Calculations on TiPt3 in Pmmn with SOGGA yield a calculated band gap of 0.00 eV.
With HSE06+D3(BJ), we obtain for HfSeS in P-3m1 a calculated band gap of 1.02 eV.
Calculations on C12H10S2 in P21/c with HSE06+D3 yield a calculated band gap of 2.97 eV.
Calculations on Ni3AuIn5Sn3 in Cm with hybrid DFT (HSE06) yield a calculated band gap of 0.00 eV.
Calculations on SnC12Si in R3m with DFT (PBEsol) yield a calculated band gap of 0.00 eV.
With DFT (PBEsol), we obtain for Zn5HgSSe5 in R3 (on the lattice of Cd5HgSSe5) a calculated band gap of 0.26 eV.
Calculations on X2-scandium oxyorthosilicate in C2/c (+1.5% biaxial strain in the (001) plane, other dimensions held) with GW (G0W0 from r2SCAN) yield a calculated band gap of 7.05 eV.
Calculations on Ta2P in I4/mcm with hybrid DFT (HSE06) yield a calculated band gap of 0.00 eV.
With vdW-DF-cx, we obtain for Pb2MgCdSn2Se6 in C2 a calculated band gap of 0.23 eV.
Calculations on SrTi3O7 in P21/m (-2% uniaxial strain along [100]) with r2SCANh yield a calculated band gap of 3.70 eV.
With DFT (LDA), we obtain for La4PTe2Se in P2/m (on the lattice of La4PTe2S) a calculated band gap of 0.00 eV.
Calculations on Ca2Sn3O8 in C2/m with RS-DDH yield a calculated band gap of 5.17 eV.
With rev-vdW-DF2, we obtain for TeSe in P1 (-1% uniaxial strain along [100]) (remark: doubtful: it relaxed to a cell whose proportions differ from the given one's by over 8%) a calculated band gap of 0.16 eV. Experimentally, unstrained Se0.5Te0.5 (alloy, P3121) has an optical gap of 0.75 eV (approximate, nominal composition, optical absorption).
Calculations on a sheet of AsSbSeTe2 with DFT (PBEsol) yield a calculated band gap of 0.62 eV.
Calculations on FeCo2Pt4Ni in P2/m (-0.5% biaxial strain in the (100) plane) with DFT (r2SCAN) yield a calculated band gap of 0.00 eV.
Calculations on TaNb9 in P4/mmm with LDA+SOC yield a calculated band gap of 0.00 eV.
Calculations on arsenic trisulfide in P-1 (-1% biaxial strain in the (001) plane) with PBE0 yield a calculated band gap of 3.53 eV. As measured, unstrained As2S3 (amorphous) has an optical gap of 2.4 eV (optical absorption and photoconductivity).
Calculations on Mg2CdY3Cu3 in Amm2 (-2.25% biaxial strain in the (001) plane, other dimensions held) with HISS yield a calculated band gap of 0.00 eV.
With optB88-vdW, we obtain for C12H20CoN2O12 in C2/m (at 0.5 GPa) a calculated band gap of 0.56 eV.
Calculations on Ga5AlP2Sb4 in C2 (-1.6% biaxial strain in the (001) plane) with OFR2 yield a calculated band gap of 0.71 eV.
With HISS, we obtain for Hf3ZrO8 in Amm2 (+1% biaxial strain in the (001) plane) a calculated band gap of 6.84 eV.
With HISS, we obtain for UAgCu4 in F-43m (remark: not the ground state) a calculated band gap of 0.00 eV. Measurements on UAgCu4 (F-43m) find a band gap of 0 eV (a metal, no gap).
With DFT (r2SCAN), we obtain for HfTiTe4 in P2/m a calculated band gap of 0.00 eV.
Calculations on C14H10 in P2_1 with MVS yield a calculated band gap of 3.17 eV.